Simulation summary

According to r2SCAN, VW4As (vanadium tungsten arsenide) in I4/mmm has a net moment of 0.00 μB per atom.
At the r2SCAN level, rhombohedral Ba2BiSbO6 shows a net moment of 0.00 μB per atom.